DFT results

We ran rev-vdW-DF2//r²SCAN+rVV10 on the reaction HF(g) → HF(surface, split or whole) on HF/β-Si₃N₄(0001) (reconstructed, initially bare, HF coverage 4.7 nm⁻²) (1.50 nm² cell) (remark: not checked against measurements; a rebuilt layer, which a real surface needn't reach; its edge-sharing tetrahedra may be unusually reactive) and found that its mean ΔE_rxn from zero up to this coverage is -3.75 eV and its ΔEr averaged over the coverage interval starting at 2.7 nm⁻² and ending at this coverage is -3.70 eV.
When neutral hydrolysis of the W–N bond of WO₂(OH)-NHWO₂OH (a model cluster for the oxidized tungsten nitride surface) in water (3 further explicit waters, in pure water, hydrolysis) is calculated with B3LYP-D4/C-PCM (remark: this method missed its lab check; the metal has fewer neighbors than in many solids, so may react far more easily than its film; the metal may hold too few waters; ωB97M-V's barriers on metals are below measured ones; forms with a further bridge, which can be much lower, were left out), the Gibbs free energy increase at 25 °C between the two points that define the ωB97M-V barrier is 20.1 kJ mol⁻¹.
We ran r²SCAN molecular dynamics on the recoil ejection of MoCl from the surface of single layer of MoS₂, modified by S→Cl substitution at 1.4 per nm² (kick along the outward normal to the group MoCl as a whole with ligands that it shared with its neighbours, which has 5 Mo-S and 2 Cl-Mo bonds to the surface and whose Mo lies 1.77 Å below the highest atom, 1.40 nm² cell at 0 K, one trajectory after a recoil of 15.32 eV) and found that its ΔE_pot at 119.5 fs is 9.75 eV, its ΔE_pot at 145.48 fs is 11.04 eV, its ΔE_pot at 170.59 fs is 10.71 eV, its ΔE_pot at 203.83 fs is 10.72 eV, its ΔE_pot at 242.3 fs is 11.63 eV and its ΔE_pot at 289.01 fs is 11.45 eV.
We ran DFT (r2SCAN) on an H atom (of a hydroxyl; nearest O at 0.986 and 1.74 Å; its O has Ga at 2.00 Å (which has 3 O), Zn at 2.07 Å (5 O), Zn at 2.23 Å (4 O)) at interstitial H (charge -1; as a hydroxyl; nearest metals Zn at 2.4 Å, Ga at 2.4 Å, Ga at 2.4 Å, Zn at 2.5 Å and Ga at 2.6 Å) in amorphous Ga-Zn-O with Ga:Zn = 2:1 (remark: such values missed their lab check, which had only other elements; a learned potential made the glass; metals trap two of the electrons; includes a lasting rearrangement of the glass) and found that its quadrupolar coupling C_Q(²H) is 0.225 MHz and its asymmetry ηQ of the quadrupole coupling tensor is 0.09.
We ran r²SCAN+rVV10 on the band of the umbrella of CH3 bonded to N (mixed with the antisymmetric deformation of CH3 bonded to N; 8 modes per cell) at the reacting site after the step Hf(NMe2)4 → Hf(NMe2)3* + NMe2* on Ge(100)-p(2×2) (clean, buckled dimers) (1.3 nm² cell) (remark: the product may have lower forms) and found that its intensity-weighted harmonic frequency ΣI_iω_i/ΣI_i is 1423 1/cm and its ω_harm (D in place of H) is 1064 1/cm.
When Nb(Li) in ferroelectric lithium metatantalate is calculated with DFT (r2SCAN), the net atomic charge of Nb from Bader analysis, defect charge state +4 is 2.88 e, the net atomic charge of Nb from Bader analysis, defect charge state +3 is 2.53 e, the net atomic charge of Nb from Bader analysis, defect charge state -1 is 1.54 e and the net atomic charge of Nb from Bader analysis, defect charge state -2 is 1.35 e.
When an O atom (bonded to 2 In and 1 Ga at 1.83 to 2.10 Å) in amorphous In-Ga-O with In:Ga = 1:2 (defect-free, quenched sample 8) is calculated with HSE06 on r²SCAN geometries (remark: such values missed their lab check; a learned potential made the glass), the C_Q(¹⁷O) is 6.12 MHz.
When the Zr(CH₃O)(CH₃)* → Zr(CH₃)* + CH₃O* step on Al-terminated D0₂₃ ZrAl₃(110) is calculated with RPBE//rev-vdW-DF2 (remark: this method puts whole depositions too far uphill), the ΔE_rxn (species adsorbed separately) is 0.36 eV.
When a C atom (in C5H7O2; bonded to H and 2 C) of reacted acetylacetone (enol) (split into C5H7O2 (on In) and H (on O)) on hydroxyl-terminated bixbyite In₂O₃(111) with 3.4 bridging OH groups per square nanometer (coverage 0.56 per nm²) is calculated with r²SCAN on r²SCAN+rVV10 geometries (remark: other products may be lower), the ground-state QTAIM charge of C is 0.03 e, the final-state partial charge on C from Bader analysis, including the charge of the core hole is -1.26 e and the change in adsorbate Bader electron population from the ground state to the core-hole state (overestimates electron transfer) is 0.17.
When an O atom (bonded to 3 In; 3.69 Å from the defect) at interstitial H (charge +1; as a hydroxyl; nearest metals In at 2.6 Å, Zn at 2.7 Å, In at 2.7 Å, Ga at 2.7 Å and In at 3.0 Å) in amorphous mixed oxide of indium, gallium and zinc in the atomic proportions 2:1:2 is calculated with HSE06 on r²SCAN geometries (remark: such values missed their lab check; a learned potential made the glass), the C_Q(¹⁷O) is 4.65 MHz.
We ran HSE06 on r²SCAN geometries on an O atom (bonded to 2 In and 1 Ga; 3.83 Å from the defect) at interstitial H (charge -1; as a hydroxyl; nearest metals Ga at 2.3 Å, Ga at 2.3 Å, Zn at 2.8 Å, Zn at 3.0 Å and In at 3.0 Å) in amorphous mixed oxide of indium, gallium and zinc in the atomic proportions 1:2:1 (remark: such values missed their lab check; a learned potential made the glass; metals trap two of the electrons, and in HSE06 such forms are almost never as stable as charge +1; includes a lasting rearrangement of the glass) and found that its C_Q(¹⁷O) is 3.89 MHz.
We ran HISS on interstitial H near the interface of Al2O3 on Ge(001) (0.2 Å into the Ge from interface 1, the upper (001) face of Ge against Al2O3, bonded to 1 O at charge +1, bonded to 1 Ge at charge -1) (remark: one site in one model; shallow levels aren't counted; its depth differs with its charge) and found that its stable charge state throughout the Ge band gap is 1 e.
We ran r²SCAN-D4//ωB97X-D3(BJ) on the gas-phase oxidative addition Ru(CH3)Cp(CO) + CH3CH2I → Ru(C2H5)(CH3)CpI(CO) (remark: the same calculation in ωB97M-V missed its lab check on activation energies; backside and radical paths weren't searched) and found that its activation enthalpy at 298 K relative to the separated reactants on the singlet surface is 17.0 kJ mol⁻¹.
When SiH₄ adsorbed on the Ni/Si-terminated (111) surface of NiSi precovered with 1.3 iPr-amd per nm² (1.54 nm² cell, iPr-amd: N,N'-diisopropylacetamidinate) is calculated with RPBE//rev-vdW-DF2 (remark: the same calculation in rev-vdW-DF2 missed its lab check on clean surfaces; an adsorbed state may be short-lived), the chemisorption or physisorption energy (negative if bound) is 0.17 eV.
We ran r²SCAN+rVV10 on r²SCAN geometries on the recoil ejection of ZnF from the surface of initially bare amorphous InGaZnO₄, with O replaced by 2 F at 7.7 per nm² (kick along the outward normal to the group ZnF as a whole with ligands that it shared with its neighbours, which has 1 Zn-O, 3 Zn-F and 1 F-Ga bonds to the surface and whose Zn lies 1.01 Å below the highest atom, 1.16 nm² cell at 0 K) (remark: not checked against measurements; a learned potential made the glass) and found that its unrelaxed binding energy of ZnF (cost of removal as a neutral unit, all atoms fixed) is 9.17 eV.
We ran TASK on r²SCAN geometries on Al-doped wurtzite CdSe (P6₃mc) with 6.25% of the Cd sites replaced by Al (1.1×10²¹ cm⁻³) (periodic array of neutral dopants, at the undoped r2SCAN+rVV10 lattice, no spin-orbit coupling) (remark: the same calculation in HSE06 missed its lab check) and found that its optical effective mass for E ∥ c (pure host, rigid bands, equal electron count) is 0.441 m0 and its in-plane (⊥ c) electron optical mass for the rigid-band host at equal carrier concentration is 0.492 m0.